formula & symmetry & case & functional & calculated band gap [eV] & measured \\
\hline
rhombohedral NaNbO3 & R3c & - & PBEsol & 2.62 & NaNbO3 (Pbcm): band gap 3.4 eV (approximate typical value) \\
cubic PbTiO3 & - & - & PBEsol & 1.53 & - \\
Ge3Si3N8 & P-6 & -3% biaxial strain in the (0001) plane & HSE06@PBE & 4.86 & - \\
orthorhombic Ta3CN2 & Pmm2 & -1.6% uniaxial strain along [100] & PBEsol & 0.00 & - \\